{"formula": "AlGaP2", "sg": "P-4m2, tetragonal", "xc": "GGA-PBE", "atomic volume [Å³/atom]": 20.9}
{"formula": "hexagonal tungstic oxide", "sg": "P6/mmm, hexagonal", "case": "at 10 GPa", "xc": "r²SCAN", "theoretical direct band gap [eV]": 1.869, "experiment": "WO3 (P21/c) at ambient pressure: smallest direct gap 3.5 eV (direct optical gap, photoelectrochemical)"}
{"formula": "Sc3AlN4", "sg": "P-43m", "xc": "GGA-PBEsol", "a [Å]": 4.733, "ρ [g/cm³]": 3.412, "mean nearest-neighbor separation [Å]": 1.997}
{"formula": "Sr2NbTiO6", "sg": "P4/mmm", "case": "-3% biaxial strain in the (110) plane", "xc": "GGA-PBEsol", "atomic volume [Å³/atom]": 12.0}